Q: What does DFT (r2SCAN) give for PdRu5Zr6 (No. 71)?
A: The cell parameter a is 4.633 Å, the b-axis lattice constant is 6.530 Å, the c-axis lattice parameter is 13.89 Å, the mass per unit volume is 9.163 g/cm3, the average nearest-neighbour interatomic distance is 2.810 Å and the minimum nearest-neighbour distance is 2.801 Å.

Q: What does hybrid DFT (HSE06) give for the (10-11) surface of hcp Al (P63/mmc) (10.9 Å film)?
A: The electron work function is 4.12 eV.
Experiment gives Al (phase not stated) a work function of 4.28 eV (electrode, literature value used for barrier calculation).

Task: estimate the hybrid DFT (HSE06) result for Sn substituting for Nb (site 2 of 2) in MgGeNb2O8 (Cm) (1 in 8).
Answer: calculated energy gap between occupied and unoccupied states 2.495 eV, total spin moment per cell 1 Bohr magnetons and highest spin moment of any atom 0.840 Bohr magnetons

Q: What does rVV10 give for a 2D sheet of Ge4SSe2Te (No. 6) (N = 2 layers)?
A: The cleavage energy is 0.53 J/m².